We ran r2SCAN+rVV10 on the Cs4AgAlGe2Se8 (001) surface in C2, #5 and found that its semilocal ionisation potential IP = E_vac − EV is 3.61 eV and its electron affinity at the semilocal level is 1.85 eV.